With r2SCAN+rVV10, we obtain for the reaction O-H* + Ge2H6 → O-GeH2(GeH3)* + H2 on a-SiO₂ (4.1 OH/nm²) (1.45 nm² surface unit cell) (remark: not checked against measurements; one patch of a glass that a learned potential made; the slab has a lower form) an energy change of reaction from isolated reactants to adsorbed products of -0.39 eV, a reaction energy from the separated reactants to the separated products of -0.38 eV and a product desorption energy of 0.01 eV. With r2SCAN+rVV10, we obtain for the reaction Si (adatom) + Ga (top layer) → Si (top layer) + Ga (adatom) (an adatom's exchange into the top layer) on bare GaAs(110) (surface cell area 1.35 nm²) (remark: not checked against measurements) a Δ_rE of -0.67 eV and an energy of reaction to the product, lowest-energy site found of -0.80 eV. Calculations on the reaction [C4H9S]* + HfI4 → I* + [C4H9S]HfI3 at a full inhibitor layer of butanethiol (bound by BuSH + OH* → C4H9S* + H2O; 3.3 per nm²) on a-HfO₂ (6.7 OH/nm²) (1.19 nm² surface unit cell) with HSE06-D3(BJ)//r2SCAN+rVV10 (remark: not checked against measurements; in the adsorbed product the ligand only bridges to the surface; one patch of a glass that a learned potential made) yield an energy change of reaction from isolated reactants to adsorbed products of -1.34 eV. Calculations on the reaction O-H* + (O)2TiCl2* → (O)3TiCl* + HCl (later ligand exchange; following O-H* + TiCl4 → O-TiCl3* + HCl and then O-H* + O-TiCl3* → (O)2TiCl2* + HCl; the grafted Ti is bonded to two O of the surface) on hydroxylated TiO₂ (anatase) (001), 4.7 terminal OH/nm^2 (surface cell area 1.28 nm²) with rev-vdW-DF2//r2SCAN+rVV10 (remark: not checked against measurements; may be largely strain) yield an energy of reaction to the separated products of 1.01 eV, a reaction energy ΔE before by-product desorption, products adsorbed of 0.77 eV and an E_des of the gaseous product of 0.25 eV. Calculations on the reaction Ge (adatom) + In (top layer) → Ge (top layer) + In (adatom) (an adatom's exchange into the top layer) on clean InN(10-10) (1.61 nm² cell) with r2SCAN+rVV10 (remark: not checked against measurements) yield a Δ_rE of -1.01 eV. With optB88-vdW//rev-vdW-DF2, we obtain for *MoOCl₄ + *Al → *MoOCl₃ + *AlCl on Mo(321) (remark: this method puts whole depositions too far uphill) a reaction energy for separately adsorbed reactants and products of -1.15 eV. With RPBE//rev-vdW-DF2, we obtain for the reaction Ir(cod)(Cp)* + O* → Ir(cyclo[CCHCHCHCH])(cod)* + OH* on Ir(111) (cod: 1,5-cyclooctadiene) (remark: this method puts whole depositions too far uphill) a reaction energy for separately adsorbed reactants and products of -1.64 eV. Calculations on the reaction Ta(CH3)2Cl2* → Ta(CH3)2Cl* + Cl* on Al-terminated Al3Ta(110) with r2SCAN+rVV10//rev-vdW-DF2 (remark: this method puts whole depositions too far uphill) yield a reaction energy for separately adsorbed reactants and products of 0.31 eV. With rev-vdW-DF2, we obtain for CH₂C(O)CHCO(a) → CH₂C(CH)O(a) + CO(a) on the nickel (111) surface (remark: not checked against measurements) a reaction energy for separately adsorbed reactants and products of -0.39 eV. Calculations on CCC(C)O* → CCCC* + O* on Ru(101̄1) with r2SCAN+rVV10//rev-vdW-DF2 (remark: not checked against measurements) yield a reaction energy for separately adsorbed reactants and products of -0.64 eV. Calculations on the reaction TiF* → Ti* + F* on Si/Ti-terminated C54-TiSi2(131) (axes a < b < c) with optB88-vdW//rev-vdW-DF2 (remark: this method puts whole depositions too far uphill) yield a reaction energy for separately adsorbed reactants and products of 0.52 eV. Calculations on the reaction MoCl5 → MoCl4* + Cl* at a full inhibitor layer of 1-hexene (bound by BuCHCH2 → C6H11* + ½ H2; 3.4 per nm²), less one molecule per cell, on bare W(110) (1.48 nm² cell) with r2SCAN+rVV10 (remark: not checked against measurements; the inhibitors move aside, over an unknown barrier) yield an energy change of reaction from isolated reactants to adsorbed products of -2.76 eV. Calculations on the reaction Al(N(CH3)2)* + H* → Al* + HN(CH3)2* on Al/Ir-terminated IrAl(110) with r2SCAN+rVV10//rev-vdW-DF2 (remark: this method puts whole depositions too far uphill) yield a reaction energy for separately adsorbed reactants and products of 0.97 eV. With HSE06-D3(BJ)//r2SCAN+rVV10, we obtain for the reaction Cl* + H* → HCl(g) (recombinative desorption) at neighbouring atoms of two dimers in one row (Ge-Cl and Sn-H) on otherwise clean Ge(001)-(2×1) surface (surface cell area 2.56 nm²) (remark: not checked against measurements) an energy of reaction to the separated products of 1.32 eV, a reaction energy ΔE before by-product desorption, products adsorbed of 0.95 eV and an E_des of the gaseous product of 0.37 eV. With r2SCAN on r2SCAN+rVV10 geometries, we obtain for the reaction Mg-O + H2O → Mg-OH + H-O of one molecule with one Mg-O bond in CaMgSi₂O₆ in non-crystalline form (at one 1.91 Å bond picked as typical, with the attacked Mg bonded to 4 O, and the leaving O to 1 Si, 1 Mg and 1 Ca at angles of 98° and 142° to the bond) (remark: the same calculation in r2SCAN+rVV10 missed its lab check on reaction energies; a learned potential made the glass; other bonds change too; the search is unsure in glasses with a metal; the attacked bond doesn't fully break) a ΔE_rxn (vs. free molecule + empty glass, negative = favourable) of 0.85 eV. Calculations on the reaction Si-O + H2O → Si-OH + H-O of one molecule with one Si-O bond in H-free amorphous silicon oxycarbide with 9 at.% C (Si₄₂C₁₀O₆₄ model) (lowest located in a site search for this bond type) with PBE0-D3(BJ) on r2SCAN+rVV10 geometries (remark: the same calculation in r2SCAN+rVV10 missed its lab check on reaction energies; the glass is a bond-switching model) yield a ΔE_rxn (vs. free molecule + empty glass, negative = favourable) of -1.70 eV. Calculations on F ligand loss on Al/Rh-terminated RhAl(110) (Al(CH₃CH(CH₂)CH₃)F₂* → Al(CH₃CH(CH₂)CH₃)F* + F*) with rev-vdW-DF2 (remark: this method puts whole depositions too far uphill) yield a reaction energy for separately adsorbed reactants and products of 0.63 eV. With optB88-vdW//rev-vdW-DF2, we obtain for the reaction acac* → CH3C(O)CHC(CH2)O* + H* on Si-terminated PtSi(011) (axes b < a < c) (acac: acetylacetonate) (remark: not checked against measurements) a reaction energy for separately adsorbed reactants and products of -0.57 eV. With RPBE//r2SCAN+rVV10, we obtain for the reaction BH* → B* + H* (decomposition of an adsorbed fragment; the group's H moves to a surface Si atom that is two bonds from its site) bridging the two atoms of one dimer (Si and Si) on Si₀.₅Ge₀.₅(001)-(2×1) at the Si in-plane lattice parameter (ε = −2.0%), otherwise clean (surface cell area 2.36 nm²) (remark: not checked against measurements; one random arrangement of the alloy) a Δ_rE of 0.66 eV and an energy of reaction to the product, lowest-energy site found of 0.46 eV. With r2SCAN+rVV10//rev-vdW-DF2, we obtain for the reaction MoBr* + H* → Mo* + HBr* on Si-terminated Mo5Si3(110) (remark: this method puts whole depositions too far uphill) a reaction energy for separately adsorbed reactants and products of 2.75 eV. With rev-vdW-DF2//r2SCAN+rVV10, we obtain for the etch step (*N)2SiF2 + HF(g) + MeOH(g) → (*N)SiF3 + *NH + CH3OH(g) (HF breaking the Si-N back bond, with MeOH as the proton's relay; once the site has reacted with 1 HF; the site also has a dative bond to *NH2) on β-Si3N4(0001) with 6.0 NH2 and 6.0 NH per nm² (1.50 nm² cell) (remark: not checked against measurements) a reaction energy from separated reactants to separated products of -0.51 eV and a reaction energy before product desorption (relative to isolated reactants) of -0.99 eV. Calculations on the reaction SiH2Cl* + H* → SiH2* + HCl(g) (elimination from an adsorbed fragment; the group's Cl leaves with the other site's H, and its Si atom bonds to that site) at two neighbouring atoms of a step's edge (C-SiH2Cl and C-H) on stepped (0001) surface of 4H-SiC (bilayer step height), all other surface sites capped by H (surface cell area 2.62 nm²) with HSE06-D3(BJ)//r2SCAN+rVV10 (remark: not checked against measurements; the reference surface relaxed to a lower form) yield an energy of reaction to the separated products of 3.31 eV, a reaction energy ΔE before by-product desorption, products adsorbed of 3.05 eV and an E_des of the gaseous product of 0.26 eV. With rev-vdW-DF2//r2SCAN+rVV10, we obtain for the etch step *SnF + HCl(g) → *SnF-Cl + H (on 1 F) (HCl splitting its H-Cl bond) on F-terminated rutile SnO₂(110) with terminal and bridging fluorine densities of 4.7 and 4.7 nm⁻², respectively (surface unit cell of 1.29 nm²) (remark: not checked against measurements; other bonds change too; sensitive to the slab's thickness; the product isn't quite the equation's) a product energy with respect to the separated reactants of 0.34 eV. With rev-vdW-DF2, we obtain for NiCl₂* + Al* → AlCl* + NiCl* on the Al/Ni-terminated NiAl(110) surface (remark: this method puts whole depositions too far uphill) a reaction energy for separately adsorbed reactants and products of -0.94 eV. With r2SCAN+rVV10, we obtain for the reaction C4H9S* + H2O → BuSH + OH* at a full inhibitor layer of butanethiol (bound by BuSH → C4H9S* + ½ H2; 6.1 per nm²) on bare (111) face of copper (1.48 nm² surface unit cell) (remark: this method missed its lab check on layers' densities and losses) an energy change of reaction from isolated reactants to adsorbed products of 0.85 eV, a reaction energy from the separated reactants to the separated products of 1.75 eV, a reaction energy from the separated reactants to the separated products, with the surface annealed of 1.51 eV and a product desorption energy of 0.89 eV. Calculations on MoO₂* → MoO* + O* on Si-terminated tetragonal MoSi₂(112) with 16.9 preadsorbed Si atoms/nm² (1.24 nm² surface supercell) with optB88-vdW//rev-vdW-DF2 (remark: this method puts whole depositions too far uphill; the surface itself rearranges; the layer rearranges into a lower form than its reference; the layer has a lower arrangement that the search missed) yield a reaction energy for separately adsorbed reactants and products of 0.03 eV. Calculations on surface decomposition of Al(CH₃)Br₂* to Al(CH₃)Br* + Br* on the Al termination of Al₃Ti(110) with rev-vdW-DF2 (remark: this method puts whole depositions too far uphill) yield a reaction energy for separately adsorbed reactants and products of 0.13 eV. With rev-vdW-DF2, we obtain for the reaction Ti(N(CH3)2)2Cl* + AlH(CH3)2Cl* → Ti(N(CH3)2)2(CH3)Cl* + AlH(CH3)Cl* on Al-terminated γ-TiAl(110) (remark: this method puts whole depositions too far uphill; a bond is so stretched that an adsorbate may be little more than its pieces) a reaction energy for separately adsorbed reactants and products of 0.00 eV. With optB88-vdW//r2SCAN+rVV10, we obtain for the reaction O-H* + HfI4 → O-HfI3* + HI on TiN(111) with θ(O) = 1 at the next N sites and θ(H) = 1/3 on top of the O (0.93 nm² surface unit cell) (remark: not checked against measurements) an energy change of reaction from isolated reactants to adsorbed products of -1.21 eV, a reaction energy from the separated reactants to the separated products of -0.77 eV and a product desorption energy of 0.44 eV. Calculations on the reaction CCCCC* → CCC* + C2* on Ni/Si-terminated NiSi(111) with RPBE//rev-vdW-DF2 (remark: not checked against measurements; the surface itself rearranges) yield a reaction energy for separately adsorbed reactants and products of -0.30 eV. With RPBE//rev-vdW-DF2, we obtain for the reaction NCCN* → 2 CN* on Rh(111) (remark: not checked against measurements) a reaction energy for separately adsorbed reactants and products of -0.34 eV. With optB88-vdW//rev-vdW-DF2, we obtain for the dissociation of SiH₃N(C(CH₃)(NCH₃))(CH₃)* into Me-amd* and SiH₃* on the Si-terminated (011) surface of MnP-type RhSi (axes b < a < c) (Me-amd: N,N'-dimethylacetamidinate) (remark: not checked against measurements) a reaction energy for separately adsorbed reactants and products of -1.02 eV.